DFT results

tetragonal Ta2NiPd11Al2 (space group I4/mmm); DFT-PBEsol; density of states within about 0.4 eV of the Fermi energy: 0.205 states/eV per atom; ΔE_mix vs. P4/mmm TaPd6Al and P4/mmm TaNi6Al: 1.699 meV atom⁻¹
tetragonal HfIrRh2 (space group P4/mmm), neutral Rh antisite on the Hf site, supercell of 32 atoms; DFT-PBEsol; density of states within about 0.4 eV of the Fermi energy: 0.838 states/eV per atom
monoclinic Sc8As4S3 (space group C2/m); AM05; density of states within about 0.4 eV of the Fermi energy: 0.423 states/eV per atom
rhombohedral LaZrN2 (space group R-3m), neutral native N interstitial, supercell of 28 atoms; DFT-HSE06; density of states within about 0.4 eV of the Fermi energy: 0.195 states/eV per atom